Simulation summary

Crystal & Symmetry & Theory & ΔE$_{mix}$ vs. F$\bar{4}$3m CdTe and F$\bar{4}$3m HgTe [meV/atom] \\
\hline
cubic ordered Cd$_{0.25}$Hg$_{0.75}$Te & P$\bar{4}$3m & PBEsol+D3(BJ) & 2.976 \\